Task: estimate the PBEsol result for Co1 Fe1 V2 (P4/mmm).
Answer: mL (most magnetic element) 0.038 μ_B

Task: estimate the SOGGA result for Cu4 Zn5 (I4/mmm) (-1% (001) biaxial strain).
Answer: density of electronic states g(E) within roughly 0.2 eV on either side of the Fermi level 0.218 states/eV per atom

Task: estimate the r2SCAN result for Pt7 Y1 (Fm-3m).
Answer: density 18.60 g/cc, average nearest-neighbor distance ⟨dNN⟩ 2.842 Å, a-axis length 8.039 Å and average Y-site bond length (12 nearest neighbors) 2.842 Å

Q: What does rVV10 give for CH7Ga3O (P-1)?
A: The atomic volume is 14.5 Å³ per atom.

Q: What does GW (G₀W₀@r2SCAN) give for ZnTiF6 (zinc hexafluorotitanate) (Fm-3m) (at 8 GPa)?
A: The calculated VBM–CBM gap is 8.59 eV.

Q: What does HSE06 give for Al3 Hf3 Ni1 Pt2 (P-62m)?
A: The density of electronic states g(E) within roughly 0.2 eV on either side of the Fermi level is 0.190 states/eV per atom.

Task: estimate the TASK result for Cr2 N5 Nb2 Ru1 (Imm2).
Answer: density of electronic states g(E) within roughly 0.2 eV on either side of the Fermi level 0.305 states/eV per atom, spin polarisation in the vicinity of the Fermi level 8.14 % and largest on-site spin moment 3.074 μ_B

Q: What does HSE06 give for Al1 As1 In2 P2 (P3m1) (-0.8% (0001) biaxial strain)?
A: The a-axis length is 4.079 Å, the lattice constant c is 20.32 Å, the density is 4.465 g/cc, the average nearest-neighbor distance ⟨dNN⟩ is 2.478 Å, the minimum first-shell distance around P is 2.357 Å and the longest P bond length in the first coordination shell is 2.561 Å.

Task: estimate the HSE06 result for Ta4CrW3N4 (I4mm) (+3% biaxial strain in the (001) plane).
Answer: atomic volume 12.5 Å³ per atom

Task: estimate the PBEsol result for Nb5 Pb1 (Cmmm) (+1% (010) biaxial strain, out-of-plane dimension fixed).
Answer: density of electronic states g(E) within roughly 0.2 eV on either side of the Fermi level 0.853 states/eV per atom, E(ε) − E(0) 4.243 meV/atom and average of the two in-plane principal stresses (tension taken as positive) 3.565 GPa

Q: What does r2SCAN give for Ni1 O1 S2 Sr1 (Cmcm)?
A: The calculated VBM–CBM gap is 0.00 eV.

Task: estimate the r2SCAN result for La4Al2O (I4/mmm).
Answer: C33 66.24 GPa, C44 13.64 GPa, Voigt-Reuss-Hill Poisson ratio ν_VRH 0.317, longitudinal wave velocity of the polycrystalline aggregate 4.054 km/s, transverse sound velocity vt of the polycrystalline aggregate 2.100 km/s and elastic Debye temperature θD 228.1 K

Task: estimate the PBEsol result for C2 Cr3 N5 Ti4 (R3m).
Answer: density of electronic states g(E) within roughly 0.4 eV on either side of the Fermi level 0.558 states/eV per atom, spin polarisation in the vicinity of the Fermi level 28.85 % and largest on-site spin moment 2.172 μ_B

Task: estimate the HSE06+D3(BJ) result for As1 Si1 Te2 Ti2 (P-4m2).
Answer: lowest ω_opt(Γ) (< 0 if imaginary) 84.95 cm⁻¹

Q: What does LDA give for Cr4 Mo2 V3 (P-3m1)?
A: The calculated VBM–CBM gap is 0.00 eV.

Task: estimate the HSE06 result for Mo3 S6 Se2 W1 (Imm2) ([001], [100] shear strain component = +1.8%).
Answer: calculated VBM–CBM gap 1.18 eV

Task: estimate the PBEsol+SOC result for IrCo2NiAl4 (R-3m).
Answer: density of electronic states g(E) within roughly 0.2 eV on either side of the Fermi level 0.412 states/eV per atom, largest on-site spin moment 0.527 μ_B and highest atom-resolved orbital moment mL in absolute value 0.017 μ_B

Q: What does HSE06 give for Ba4Sn2Sb5 (P2/m)?
A: The density of electronic states g(E) within roughly 0.4 eV on either side of the Fermi level is 0.335 states/eV per atom.

Task: estimate the M06-HF result for Cl1 S1 Sc1 (R3m).
Answer: calculated VBM–CBM gap 9.25 eV

Q: What does EAM (force field) give for Fe1 Pt9 Ti2 (P4/mmm) (remark: not the ground state)?
A: The bulk modulus B is 239 GPa.

Q: What does PBEsol give for ZrPd6Ga (Amm2) (+1.5% biaxial strain in the (001) plane)?
A: The density of electronic states g(E) within roughly 0.4 eV on either side of the Fermi level is 0.498 states/eV per atom, the E(ε) − E(0) is 6.343 meV/atom and the average of the two in-plane principal stresses (tension taken as positive) is 4.433 GPa.

Task: estimate the MACE-MPA-0 (machine-learned potential) result for Al12 Cu1 Ru1 (R-3).
Answer: C44 34.87 GPa, Voigt-Reuss-Hill Poisson ratio ν_VRH 0.370, longitudinal wave velocity of the polycrystalline aggregate 6.156 km/s, transverse sound velocity vt of the polycrystalline aggregate 2.797 km/s and elastic Debye temperature θD 377.1 K

Q: What does rVV10 give for Ir2RhCo4Ni (P4/mmm) (remark: doubtful)?
A: The lowest ω_opt(Γ) (< 0 if imaginary) is 100.9 cm⁻¹.

Q: What does TPSS give for Ba1 O6 Pb1 Sn2 (Pmm2) (remark: doubtful)?
A: The harmonic average of the effective mass of holes over crystal directions is 1.323 m_e.